DFT results

Crystal; Symmetry; Case; Method; Remark; Surface energy [J/m2]
Zr6PdIn; I4/mmm, no. 139; (100) surface plane, slab thickness = 8.8 Å; WC; doubtful: it includes the strain energy of another functional's geometry; 1.8
Y2Pt6Si; C2/m, no. 12; (001) surface plane, slab thickness = 11.7 Å; r²SCAN+SOC; doubtful: it includes the strain energy of another functional's geometry; 1.0
TiGa2; I41/amd, no. 141; (001) surface plane, slab thickness = 6.0 Å; HSE06; doubtful: it includes the strain energy of another functional's geometry; 1.4
YbPt2B; P6222, no. 180; (11-20) surface plane, slab thickness = 8.9 Å; PET-OMat-S (machine-learned potential); -; 1.5
BaIrCu; C2/m, no. 12; (100) surface plane, slab thickness = 10.6 Å; PET-OMat-S (machine-learned potential); -; 0.5
WPd4; R-3m, no. 166; (10-11) surface plane, slab thickness = 7.1 Å; PBEsol; -; 2.2
PtCu3; R-3m; (11-20) surface, 4.0 Å film; MACE-MPA-0 (machine-learned potential); -; 1.6
Ir3InAl2; P4/mmm; (110) surface, 10.5 Å film; HSE06; doubtful: it includes the strain energy of another functional's geometry; 2.1
TiRu6Al5; Cmmm; (010) surface, 19.0 Å film; r2SCAN; -; 2.4
ordered Mg0.5Cd0.25Zn0.25O; P3m1, no. 156; (11-20) surface plane, slab thickness = 5.0 Å; HSE06; -; 1.1
ordered Mg0.2Cd0.8Se; I-4, no. 82; (100) surface plane, slab thickness = 9.6 Å; PBEsol; -; 0.6
polonium; Pm-3m, no. 221; (001) surface plane, slab thickness = 9.9 Å; HSE12s; doubtful: it includes the strain energy of another functional's geometry; 0.1
Cu2AlBS4; I-4, no. 82; (100) surface plane, slab thickness = 7.6 Å; MS1; doubtful: it includes the strain energy of another functional's geometry; 1.1
hcp Hf; P63/mmc; (0001) surface, 12.5 Å film; LDA; -; 1.9
SrAuAg; Pnma, no. 62; (110) surface plane, slab thickness = 6.0 Å; PET-OMat-S (machine-learned potential); -; 0.6
ordered Mg0.5Zn0.5O; Pmma, no. 51; (100) surface plane, slab thickness = 10.6 Å; vdW-DF2; doubtful: it includes the strain energy of another functional's geometry; 0.6
Ta2W2Mo; R-3m, no. 166; (10-11) surface plane, slab thickness = 11.3 Å; PBEsol; -; 3.8
Sc3Ru2Ir; P-3m1, no. 164; (10-10) surface plane, slab thickness = 7.8 Å; HSEsol; doubtful: it includes the strain energy of another functional's geometry; 2.5
CsLiHgF6; P312, no. 149; (11-20) surface plane, slab thickness = 8.2 Å; PBEsol; doubtful: the cells may differ in a second way, such as a distortion that only some of them made, so their differences needn't come from the stated change; 0.1
TaCrAlC; P-6m2, no. 187; (11-20) surface plane, slab thickness = 7.4 Å; HSE12s; doubtful: it includes the strain energy of another functional's geometry; 2.5
RbLiSnCl6; P312, no. 149; (11-20) surface plane, slab thickness = 13.0 Å; r2SCAN; -; 0.3
VIr5; Cmmm, no. 65; (100) surface plane, slab thickness = 3.8 Å; r²SCAN+SOC; doubtful: it includes the strain energy of another functional's geometry; 3.2
PtPdNi2; R3m, no. 160; (11-20) surface plane, slab thickness = 4.0 Å; HSE06; doubtful: it includes the strain energy of another functional's geometry; 1.8
LiSrAs; Pnma, no. 62; (010) surface plane, slab thickness = 6.7 Å; MACE-MPA-0 (machine-learned potential); -; 0.7
Sr2CaP4; Fdd2, no. 43; (010) surface plane, slab thickness = 4.3 Å; HSE06; -; 0.5
ordered PbSe0.75Te0.25; P21/m, no. 11; (100) surface plane, slab thickness = 10.1 Å; PBEsol; doubtful: the cells may differ in a second way, such as a distortion that only some of them made, so their differences needn't come from the stated change; 0.4
Nb6Mo5Al; Immm; (001) surface, 6.8 Å film; r²SCAN+SOC; doubtful: it includes the strain energy of another functional's geometry; 2.9
ordered In0.25Al0.75As0.5Sb0.5; P3m1, no. 156; (11-20) surface plane, slab thickness = 4.2 Å; MACE-MPA-0 (machine-learned potential); -; 0.4
ZnSeF; C2, no. 5; (100) surface plane, slab thickness = 6.8 Å; SevenNet-l3i5 (machine-learned potential); -; 0.1
La6AlSb2; P-62m; (10-10) surface, 22.0 Å film; r2SCAN; -; 0.8
Ta2WSi2; P4/mbm; (100) surface, 13.1 Å film; r2SCAN; -; 2.5
MgAg8In2; C2/m, no. 12; (100) surface plane, slab thickness = 21.5 Å; SevenNet-0 (machine-learned potential); -; 0.6